Q: What does B2GP-PLYP-D3(BJ)//ωB97X-D3(BJ) give for the gas-phase dissociative electron attachment e⁻ + AlMe2(iPr) → AlMe2 + iPr⁻ (remark: not checked against measurements)?
A: The E_th (thermochemical, 0 K) is 3.34 eV.

Task: estimate the r2SCAN-D4//ωB97X-D3(BJ) result for the gas-phase dissociative ionization e⁻ + n-C3F7I → CF3CFCF2I⁺ (rearranged) + F + 2 e⁻ (parent molecule: heptafluoro-1-iodopropane).
Answer: E_th (thermochemical, 0 K) 13.07 eV

Task: estimate the ωB97M-V//ωB97X-D3(BJ) result for the appearance of F⁺ from gaseous GeF2Cl2 under electron impact (co-products: GeFCl2 + 2 e⁻) (remark: not checked against measurements).
Answer: E_th (thermochemical, 0 K) 22.55 eV

Task: estimate the B2GP-PLYP-D3(BJ)//ωB97X-D3(BJ) result for the gas-phase dissociative ionization e⁻ + HfBr(NMe2) → Hf(NMe2) + Br⁺ + 2 e⁻ (remark: not checked against measurements; includes a large, rough spin-orbit shift; the spin-orbit correction may lower a closed shell slightly too much).
Answer: E_th (thermochemical, 0 K) 16.31 eV